Calculated properties

[r2SCAN+rVV10] Ag2Al (P4/nmm), (001) slab, 12.0 Å thick layer: density of states within about 0.2 eV of the Fermi level = 0.397 states/eV per atom
[r²SCAN] AlCr2 (P-3m1), (10-10) slab, 7.0 Å thick layer: density of states within about 0.2 eV of the Fermi level = 0.960 states/eV per atom
[r²SCAN] Mo3V5 (P4/mmm), (110) slab, 10.7 Å thick layer: density of states within about 0.2 eV of the Fermi level = 0.917 states/eV per atom
[SOGGA] Sc8Ta (I4/mmm): density of states within about 0.2 eV of the Fermi level = 1.548 states/eV per atom
[r2SCAN+SOC] La3Ga2Ge4 (C2/m), (110) surface, 12.0 Å film: density of states within about 0.2 eV of the Fermi level = 0.344 states/eV per atom
[TM] LaZrPd2Sb2 (P-3m1), (11-20) surface, 9.1 Å film: density of states within about 0.2 eV of the Fermi level = 0.720 states/eV per atom
[r2SCAN+rVV10] BaCoSi (P4/nmm), (100) slab, 3.9 Å thick layer: density of states within about 0.2 eV of the Fermi level = 0.476 states/eV per atom, spin polarisation near the Fermi level = 23.35 %, largest spin moment on one atom = 0.039 μB
[LDA] Al3CoNi2Zr3 (P-62m), (10-10) slab, 11.7 Å thick layer: density of states within about 0.2 eV of the Fermi level = 0.850 states/eV per atom
[HSE06] GeNi2SiTa2 (Pmc21), (010) slab, 14.1 Å thick layer: density of states within about 0.2 eV of the Fermi level = 0.490 states/eV per atom
[r²SCAN] Ge3RuSr (P63/mmc), (11-20) slab, 9.2 Å thick layer: density of states within about 0.2 eV of the Fermi level = 0.499 states/eV per atom
[GGA-PBEsol] Fe4Mn2Ni (R-3m): density of states within about 0.2 eV of the Fermi level = 1.516 states/eV per atom, shear modulus (Hill average) = 161.4 GPa, Young's modulus (Hill average) = 411.0 GPa, elastic constant C11 = 572.9 GPa, elastic constant C12 = 201.5 GPa, elastic constant C13 = 137.9 GPa
[r²SCAN] In5Ti2Zr (I4/mmm), (100) slab, 8.5 Å thick layer: density of states within about 0.2 eV of the Fermi level = 0.810 states/eV per atom
[r²SCAN] AlCaMg (P-62m) (remark: doubtful): density of states within about 0.2 eV of the Fermi level = 0.529 states/eV per atom
[GGA-PBEsol] Ru5GeSi4 (P4/mmm), (110) surface, 8.3 Å film: density of states within about 0.2 eV of the Fermi level = 0.450 states/eV per atom
[r²SCAN] SnTiNb2S8 (Cm), sheet, 2 layers: density of states within about 0.2 eV of the Fermi level = 0.382 states/eV per atom
[HSE06] Pd4PtRh, (001)-cut slab, ~13 Å thick, indexed on the ordered crystal's axes, outermost Pd replaced by Ag: density of states within about 0.2 eV of the Fermi level = 0.490 states/eV per atom, spin polarisation near the Fermi level = -60.42 %, largest spin moment on one atom = 1.679 μB
[HSE12s] C3FeLa3 (Cmcm), (001) slab, 10.9 Å thick layer: density of states within about 0.2 eV of the Fermi level = 0.395 states/eV per atom, spin polarisation near the Fermi level = 11.43 %, largest spin moment on one atom = 2.290 μB
[r²SCAN] La4Se3Sn (I4/mmm), (100) slab, 15.4 Å thick layer: density of states within about 0.2 eV of the Fermi level = 0.462 states/eV per atom
[HSE06] Nb2Ta9 (C2/m), (100) slab, 7.7 Å thick layer: density of states within about 0.2 eV of the Fermi level = 0.876 states/eV per atom
[GGA-PBEsol] TaNi2Al5 (I4/mmm), (100) surface, 5.9 Å film: density of states within about 0.2 eV of the Fermi level = 0.449 states/eV per atom
[LDA] CaNbRh2, (110)-cut slab, approximately 9 Å thick, indexed in the unit cell of the ordered structure: density of states within about 0.2 eV of the Fermi level = 0.845 states/eV per atom
[GGA-PBEsol] Cu2HfP2 (P-3m1), (11-20) slab, 9.4 Å thick layer: density of states within about 0.2 eV of the Fermi level = 0.191 states/eV per atom
[GGA-PBEsol] C4TaW2Zr (P21/m), (010) slab, 6.2 Å thick layer: density of states within about 0.2 eV of the Fermi level = 0.462 states/eV per atom
[rev-vdW-DF2] Ge5Si3C2 (Imm2), (100) surface, 7.2 Å film: density of states within about 0.2 eV of the Fermi level = 0.316 states/eV per atom